Simulation summary

tetragonal rutile tin dioxide, Ni_Sn, charge +1, spin 1/2, about C2v symmetry, nucleus: Ni with 6 O at 1.85 to 1.93 Å, part of the defect, 1.93 Å from the atom with the most spin | HSE (remark: transition-metal guests' couplings missed their lab check) | isotropic ⁶¹Ni hyperfine coupling a 14.7 MHz | axial ⁶¹Ni hyperfine coupling b (A∥ = a + 2b) 1.65 MHz